Simulation summary

[DFT (PBEsol)] α-cristobalite SiO₂(101) surface with 4.9 single silanol groups per nm², band of the umbrella of CH3 bonded to O (mixed with the antisymmetric deformation of CH3 bonded to O; 3 modes per cell) at the reacting site after the step O-H* + Si(nPr)(OMe)3 → O-Si(nPr)(OMe)2* + MeOH, slab model with a cell area of 1.6 nm² (remark: not checked against measurements; the product may have lower forms): IR intensity per cell with the field normal to the surface = 2.5 km/mol
[r2SCAN+rVV10] clean Si(001)-2×1, band of the rock of PH2 bonded to Ge (one mode per cell) at the reacting site after the step PH3(g) → PH2* + H* (at the two atoms of one dimer (bare Ge and bare Ge)), 2.4 nm² cell (remark: not checked against measurements; this method's intensities are noisy on Si and Ge, and weak ones by twofold or more; the product may have lower forms): IR intensity per cell with the field normal to the surface = 1.7 km/mol
[DFT (PBEsol)] (0001) surface of β-Si₃N₄ bearing 6.0 NH₂ and 6.0 NH per square nanometer, band of the scissor of NH2 bonded to Si (one mode per cell) at the reacting site after the step N-HfCl3* + NH3 → N-HfCl2(NH2)* + HCl (earlier: HfCl4 binds at N-H and loses Cl as HCl), slab model with a cell area of 1.5 nm² (remark: not checked against measurements; the product may have lower forms): IR intensity per cell with the field normal to the surface = 20 km/mol
[r2SCAN+rVV10] hydroxylated monoclinic HfO₂(-111) slab carrying 2.3 bridging and 2.3 terminal OH groups per square nanometer, band of the O-H stretch of hydrogen-bonded OH bonded to two Hf (2 modes per cell) at the reacting site before the step O-H* + HfCl4 → O-HfCl3* + HCl, slab model with a cell area of 1.3 nm² (remark: not checked against measurements): IR intensity per cell with the field normal to the surface = 75 km/mol